Simulation summary

compound; space group; system; theory; remark; result
alpha-Al₂O₃; #167; (Hf(Al) + V(O)) complex, charge -2, spin 1/2, about C1 symmetry, nucleus: O with 3 Al at 1.83 to 1.99 Å and 1 Hf at 2.11 Å, 2.11 Å from the atom with the most spin; r²SCAN on HSE06 geometries; in a test radical the isotropic part was over 25% off the all-electron value; "isotropic ¹⁷O hyperfine constant A_iso -16.6 MHz; A_dip(¹⁷O) (A∥ = A_iso + 2A_dip) -6.61 MHz"
m-HfO₂; -; (N(O) + Sn(Hf)) complex, charge 0, spin 1/2, on the O site with 3 Hf at a mean 2.08 Å, about C1 symmetry, nucleus: O with 4 Hf at 2.14 to 2.25 Å, 3.0 Å from the atom with the most spin; DD-PBE0 on HSE06 geometries; this charge is never the stable one; "isotropic ¹⁷O hyperfine constant A_iso -4.28 MHz; A_dip(¹⁷O) (A∥ = A_iso + 2A_dip) -2.23 MHz; e²qQ/h for ¹⁷O -0.75 MHz; Voronoi spin population of the atom 0.013 electrons"
monoclinic ZrO2; P21/c; Ga on Zr's site next to Hf on Zr's site, charge 0, spin 1/2, about C1 symmetry, nucleus: O with 1 Ga at 2.17 Å and 2 Zr at 2.28 to 2.29 Å, with the most spin; HSE; a lower, rearranged state exists; "isotropic ¹⁷O hyperfine constant A_iso -48.2 MHz; A_dip(¹⁷O) (A∥ = A_iso + 2A_dip) -129 MHz; e²qQ/h for ¹⁷O -14.6 MHz; asymmetry of the EFG tensor 0.26; Voronoi spin population of the atom 0.892 electrons; s-orbital spin population in the atom's PAW sphere 0.013 electrons"